Simulation summary

At the WC level, CuZr in #8 shows a DOS near EF (about ±0.2 eV) of 0.998 states/eV per atom.
At the DFT-PBEsol level, Fe4PtMn3 in #12 (remark: doubtful) shows a DOS near EF (about ±0.2 eV) of 1.120 states/eV per atom, a DOS spin polarization near EF of -10.25 % and a maximum atom-resolved spin moment of 2.076 μ_B.
According to AM05, Mn3Fe2Pd in #156 (remark: not the ground state) has a DOS near EF (about ±0.2 eV) of 1.298 states/eV per atom, a DOS spin polarization near EF of -34.02 % and a maximum atom-resolved spin moment of 3.529 μ_B.
According to r²SCAN-L, Zr3N in #182 (remark: doubtful: the average over energy may be far from the value at the Fermi level itself, and can even change the other way) has a DOS near EF (about ±0.2 eV) of 0.599 states/eV per atom.
According to SCAN, L12 trinickel silicide (+3.6% shear, axes [110] and [001]) has a DOS near EF (about ±0.2 eV) of 0.533 states/eV per atom, a mean Fermi speed of 1.596 10⁵ m/s, an elastic strain energy of 6.821 meV atom⁻¹ and a σ_shear of 5.918 GPa.
According to DFT-PBEsol, PtPd3Ge2Si2 in #99 has a DOS near EF (about ±0.2 eV) of 0.273 states/eV per atom.
At the WC level, AgCuAu2Sn2 in #71 shows a DOS near EF (about ±0.2 eV) of 0.337 states/eV per atom.
At the PBEsol+SOC level, MnCo4Al2Cd in #47 shows a DOS near EF (about ±0.2 eV) of 0.674 states/eV per atom, a maximum atom-resolved spin moment of 2.774 μ_B and a largest single-atom μ_orb (magnitude) of 0.022 μ_B.
At the SG4 level, Ca2PtNi3 in #166 shows a DOS near EF (about ±0.2 eV) of 0.880 states/eV per atom.
At the DFT (r2SCAN) level, Ni2Co3Ru5 in Amm2 (Amm2 order with 30% unlike pairs) shows a DOS near EF (about ±0.2 eV) of 0.989 states/eV per atom, a DOS spin polarization near EF of -22.15 % and a maximum atom-resolved spin moment of 1.992 μ_B.
At the SCAN level, TaCoPtAl in #216 shows a DOS near EF (about ±0.2 eV) of 0.557 states/eV per atom, a mean Fermi speed of 3.904 10⁵ m/s, a DOS spin polarization near EF of -26.29 % and a maximum atom-resolved spin moment of 1.727 μ_B.
According to hybrid DFT (HSE06), MoIr2Co in Amm2 has a DOS near EF (about ±0.2 eV) of 0.345 states/eV per atom, a DOS spin polarization near EF of 26.91 % and a maximum atom-resolved spin moment of 2.064 μ_B.
According to DFT-PBEsol, Ti3Te4 in #12 (at a pressure of 4.5 GPa) has a DOS near EF (about ±0.2 eV) of 0.707 states/eV per atom.
At the DFT-PBEsol level, Fe5InAl4 in P4/mmm shows a DOS near EF (about ±0.2 eV) of 1.143 states/eV per atom, a DOS spin polarization near EF of -62.28 %, a maximum atom-resolved spin moment of 1.981 μ_B and a mL (most magnetic element) of 0.055 μ_B.
According to AM05, Mg2HfPO6 in R3 (remark: doubtful: the average over energy may be far from the value at the Fermi level itself, and can even change the other way) has a DOS near EF (about ±0.2 eV) of 0.486 states/eV per atom.
According to DFT (r2SCAN), V5CuCo4 in P4/mmm has a DOS near EF (about ±0.2 eV) of 1.089 states/eV per atom, a modulus of rigidity (Hill average) of 67.13 GPa, a VRH-averaged elastic modulus E of 183.3 GPa, an elastic modulus C11 of 356.9 GPa, an elastic modulus C12 of 145.4 GPa and an elastic modulus C13 of 175.6 GPa.